First-principles data

compound & symmetry & case & functional & remark & result \\
\hline
Sc₃Zr₂N₄ & R3̄m & (101̄1)-oriented surface, 11.0 Å thick film & HISS & - & density of states N(E) averaged over approximately E_F ± 0.2 eV 0.369 states/eV per atom \\
Mg₅HfAg₄ & P4/mmm & (110)-oriented surface, 4.5 Å thick film & HSE & doubtful & density of states N(E) averaged over approximately E_F ± 0.2 eV 0.530 states/eV per atom \\
La₃RhNi₂Sn₃ & P6̄2m & (101̄0)-oriented surface, 19.2 Å thick film & HISS & - & density of states N(E) averaged over approximately E_F ± 0.2 eV 0.285 states/eV per atom \\
HfCoSi₃ & Cmmm & (100)-oriented surface, 5.7 Å thick film & vdW-DF-cx & - & density of states N(E) averaged over approximately E_F ± 0.2 eV 0.696 states/eV per atom \\
Sc₆C₂Bi₃ & I4/mmm & (101)-oriented surface, 4.3 Å thick film & GGA-PBEsol & - & density of states N(E) averaged over approximately E_F ± 0.2 eV 0.905 states/eV per atom \\
HfCrP & Pnma & (001)-oriented surface, 14.9 Å thick film & vdW-DF-cx & - & density of states N(E) averaged over approximately E_F ± 0.2 eV 0.772 states/eV per atom; spin polarisation in the vicinity of the Fermi level 29.26 %; maximum site-projected spin moment 0.782 μ_B \\
IrNi₃CuAl₅ & P4mm & - & r²SCAN & - & density of states N(E) averaged over approximately E_F ± 0.2 eV 0.321 states/eV per atom \\
Sc₄IrCoNi₂ & R3̄m & - & r²SCAN & - & density of states N(E) averaged over approximately E_F ± 0.2 eV 0.602 states/eV per atom \\
Pu2O3 & P-3m1 & (0001) surface, 11.7 Å film & vdW-DF2 & doubtful & density of states N(E) averaged over approximately E_F ± 0.2 eV 1.478 states/eV per atom; spin polarisation in the vicinity of the Fermi level 100 % \\
ScSbTe & Pnma & (100) surface, 15.0 Å film & r²SCAN & - & density of states N(E) averaged over approximately E_F ± 0.2 eV 0.307 states/eV per atom \\
Sc5Pd4Al & P4/mmm & - & WC & - & density of states N(E) averaged over approximately E_F ± 0.2 eV 0.661 states/eV per atom \\
ScNiSi₃ & Cmmm & (100)-oriented surface, 5.7 Å thick film & r²SCAN & - & density of states N(E) averaged over approximately E_F ± 0.2 eV 0.458 states/eV per atom \\